Calculated properties

1. elementary step CH2CHO* + O* → CHCHO* + OH* on Mo(321): rev-vdW-DF2 C-H bond length in the transition state (breaking bond) 1.50 Å, H-O separation at the saddle point for the nascent bond 1.19 Å, transition-state imaginary-mode wavenumber with immobile slab atoms, sign dropped 1317 cm^-1, net QTAIM charge on the adsorbate in the transition state -1.89 e, ZPE correction to the forward barrier -0.11 eV
2. reaction Ru(Me-amd)2* + O* → Ru(CH3NC(CH3)NCH2)(Me-amd)* + OH* on Ru(10-11), Me-amd: N,N'-dimethylacetamidinate: rev-vdW-DF2 C-H bond length in the transition state (breaking bond) 1.60 Å, H-O separation at the saddle point for the nascent bond 1.09 Å, transition-state imaginary-mode wavenumber with immobile slab atoms, sign dropped 623 cm^-1, net QTAIM charge on the adsorbate in the transition state -1.41 e, ZPE correction to the forward barrier -0.14 eV